Experiment gives Ba0.5Sr0.5TiO3 (alloy, Pm-3m) an optical gap of 3.96 eV (film).
Q: What does HSE06 hybrid DFT give for BaSrTi2O6 (P4/mmm) (P4/mmm order with 33% unlike pairs)?
A: The calculated band-gap energy is 3.2 eV.